{"compound": "amorphous HfO2 with 6.7×10¹⁴ OH/cm²", "system": "reaction Hf(NMe2)4 → HfC8H24N4(H)* (in which the surface's O-H bond parts, with what it took from the surface in brackets; Hf(NMe2)4 = tetrakis(dimethylamido)hafnium) at a full inhibitor layer of pinacolborane (bound by HBpin + H* → BC6H12O2* + H2; 3.3 per nm²), surface cell area 1.19 nm², p = 10 Pa", "method": "transition-state theory on ωB97M-V//r²SCAN+rVV10", "remark": "not checked against measurements; a higher saddle may lie on the way; one patch of a glass that a learned potential made; with estimated vibrations", "activation energy of the reaction from the adsorbed state, from the local Arrhenius slope at 250 °C [eV]": 2.81, "common logarithm of the forward reaction rate coefficient (per second, from the adsorbed state) at 250 °C": -17.2, "log10(k_−1/s⁻¹) for the reverse step at 250 °C": 5.9, "base-10 logarithm of the per-site forward rate in s⁻¹ at 250 °C, assuming no reverse reaction": -25.9}
{"compound": "clean TiN(100) surface", "system": "reaction [C6H6N]* + Mo(cht)(CO)3 → [C6H6N]Mo(cht)(CO)2* + CO (Mo(cht)(CO)3 = tricarbonyl(cycloheptatriene)molybdenum) at a full inhibitor layer of aniline (bound by aniline → C6H6N* + ½ H2; 4.5 per nm²), surface cell area 1.78 nm², p = 10 Pa", "method": "transition-state theory on r²SCAN+rVV10", "remark": "not checked against measurements; from a constrained structure, not a true saddle; the final products' energy is unknown; with estimated vibrations", "log10 of the net rate per site in s⁻¹ at 150 °C, ignoring competing reactions": -57.5, "log10 of the net rate per site in s⁻¹ at 250 °C, ignoring competing reactions": -47.1, "log10 of the net rate per site in s⁻¹ at 350 °C, ignoring competing reactions": -40.0}